## gas-phase bond fission of MoO2Cl yielding MoOCl + O
PBE0-D3(BJ)//ωB97X-D3(BJ) results
remark: not checked against measurements
bond dissociation energy (BDE) at 0 K: 6.02 eV

## interstitial N at the Σ3 (112)[1-10] symmetric tilt grain boundary in CsCl-type RuAl, 2.29 solute atoms per nm²
LAK + Landauer transport results
remark: the same calculation in r2SCAN missed its lab check on pure metals' clean boundaries
RA_doped − RA_clean: 0.295 fΩ m²
RA product: 0.993 fΩ m²
mean electron reflection probability: 57.5 %
area-normalised Landauer conductance, G/A: 0.5796 ×10¹⁵ S/m²

## clean (0001) surface of ruthenium, surface Ru atom (bonded to 9 Ru, and to O and C of the adsorbate; level with the adsorbate-free surface's top heavy atom) beside reacted RuCpEt(CO)2 (split into C8H10ORu (on Ru) and CO (on Ru)), θ = 0.99 nm⁻²
r2SCAN ΔSCF on r2SCAN+rVV10 geometries results
remark: its lab check passed, but had no case like this; other products may be lower
Ru 3d5/2 core-level binding energy relative to EF (calibrated against one experimental peak): 279.76 eV
Ru 3d5/2 BE shift from the substrate signal: -0.23 eV
initial-state Ru 3d5/2 chemical shift referenced to the substrate signal: -0.18 eV
Ru 3d5/2 final-state shift vs. the substrate line: -0.05 eV

## O (interstitial) at a grain boundary in NiAl (CsCl prototype, asymmetric Σ75, (3 -4 0)/(2 -11 10), 52.2°), number 128 of 141 candidate sites, most stable first, ranked by a machine-learned force field, solute areal density 0.81 nm⁻²
r2SCAN + Landauer transport results
remark: this method missed its lab check on pure metals' clean boundaries; may depend on the cell's size; may not be converged
RA_doped − RA_clean: 0.12 fΩ m²
RA product: 0.842 fΩ m²
mean electron reflection probability for incidence from the (3 -4 0) grain: 46.2 %
mean electron reflection probability for incidence from the (2 -11 10) grain: 46.7 %
area-normalised Landauer conductance, G/A: 0.5516 ×10¹⁵ S/m²

## bare Rh(111), surface Rh atom (bonded to 9 Rh, and to O of the adsorbate; level with the adsorbate-free surface's top heavy atom; one of 2 alike) beside intact adsorbed CF3COOH, coverage 1.01 per nm²
PBEsol ΔSCF on r2SCAN+rVV10 geometries results
remark: its lab check passed, but had no case like this
Rh 3d5/2 core-level binding energy relative to EF (calibrated against one experimental peak): 307.00 eV
Rh 3d5/2 BE shift from the substrate signal: -0.22 eV

## (-112) interface between twin-related β-Ga2O3 domains
PBEsol results
remark: from thin grains and few k-points, so it can be tenths of an eV off; the two grains' band edges are offset, which narrows the gap
highest occupied level relative to the bulk valence band maximum: -0.04 eV
lowest unoccupied state energy referenced to the bulk conduction-band minimum: 0.10 eV

## the gas-phase reaction MnI3 → MnI2 + I
a collision-limit estimate on ωB97M(2)//PBE0-D3(BJ) results
remark: not checked against measurements
upper limit of log10 k∞ (k∞ in s⁻¹) at 200 °C: 7.0
upper limit of log10 k∞ (k∞ in s⁻¹) at 300 °C: 8.4
upper limit of log10 k∞ (k∞ in s⁻¹) at 400 °C: 9.4

## orthorhombic Ir3Si5Y2 (space group Ibam), r2SCAN-optimized geometry with lattice parameters c < a < b
r2SCAN + Boltzmann transport with a constant mean free path results
remark: not checked against measurements
orbital magnetoresistance with the field perpendicular to the current (three-axis average, field × mean free path = 100 T nm): 4.2 %
orbital magnetoresistance with the field perpendicular to the current (three-axis average, field × mean free path = 1000 T nm): 88 %
orbital LMR at B × MFP = 100 T nm (mean of three axes): 2.1 %
orbital LMR at B × MFP = 1000 T nm (mean of three axes): 28 %